First-principles data

According to r²SCAN, a W_Al substitutional defect at the Σ9 (221)[1-10] symmetric tilt GB in NiAl (CsCl type) (preferred segregation site, areal solute density 1/0.74 nm⁻²) has a shortest W–Ni interatomic distance involving the solute of 2.46 angstrom, a shortest W–Al interatomic distance involving the solute of 2.68 angstrom, a Bader charge on the W solute atom of 0.03 e and a volume of the Voronoi polyhedron around the W solute of 13.2 Å^3.